Calculated properties

Task: estimate the HISS+SOC result for LaYAgZn(110) (P4mm) (7.7 Å film) (remark: doubtful: it includes the strain energy of another functional's geometry).
Answer: surface energy 0.97 J/m²

Q: What does sX-LDA give for the (11-20) surface of CsAcSSe (R3m) (8.9 Å film)?
A: The computed band gap is 2.66 eV.

Q: What does vdW-DF-cx give for Pb4SnS3Se2(010) (Cm) (4.2 Å film)?
A: The ionization potential is 4.68 eV.

Q: What does HSE06 give for a (110) thin film of Fe4CoAl (about 8 Å thick, with In for the outermost Al)?
A: The net moment is 2.20 μB per atom.